Computed values

1. ZrHf2C3 (P-3m1, #164): TM N(E) within ~0.4 eV of EF 0.149 states/eV per atom
2. Al4Ga3InCa2 (P-4m2, #115), neutral Ga vacancy defect (4-fold site), 40 atoms/cell: r²SCAN+D3(BJ) N(E) within ~0.4 eV of EF 0.251 states/eV per atom